Computed values

hydroxylated (-111) face of monoclinic-phase HfO2 bearing 2.3 terminal and 2.3 bridging OH groups per square nanometer, surface Hf atom (bonded to 6 O, and to Cl of the adsorbate; 1.7 Å below the adsorbate-free surface's top heavy atom) beside reacted SiH3Cl (split into SiH3 (on Hf and O) and Cl (on Hf)), 0.76 nm⁻² coverage / HSE06 ΔSCF on r2SCAN+rVV10 geometries (remark: its lab check passed, but had no case like this; other products may be lower; less sure for a transition metal in a compound) / EB(Hf 4f7/2) − EB(substrate Hf 4f7/2) 0.10 eV